Calculated properties

Crystal  System  Theory  Remark  Result
wurtzite AlN (0001) film sandwiched between short-circuited RuO2-terminated SrRuO3(001) electrodes  8 cation planes thick, cubic perovskite SrRuO3 strained to fit the film, single domain, at the interface that the polarization points away from  r²SCAN+rVV10  not checked against measurements; an electrode reconstructed; an interface reacted  interfacial N–Sr contact density (N in the film, Sr in the electrode) 5.3 per nm²; shortest distance from a film nitrogen atom to an electrode strontium atom 2.79 Å; average contact length d_avg from nitrogen in the film to strontium in the electrode 2.90 Å; interfacial Al–Ru contact density (Al in the film, Ru in the electrode) 9.3 per nm²; shortest distance from a film aluminum atom to an electrode ruthenium atom 2.86 Å; average contact length d_avg from aluminum in the film to ruthenium in the electrode 3.01 Å
wurtzite AlN (0001) film sandwiched between short-circuited SrO-terminated SrMoO3(001) electrodes  8 cation planes thick, cubic perovskite SrMoO3 strained to fit the film, single domain, at the interface that the polarization points toward  r²SCAN+rVV10  not checked against measurements; an electrode reconstructed; an interface reacted  interfacial N–Sr contact density (N in the film, Sr in the electrode) 1.3 per nm²; shortest distance from a film nitrogen atom to an electrode strontium atom 3.15 Å; average contact length d_avg from nitrogen in the film to strontium in the electrode 3.15 Å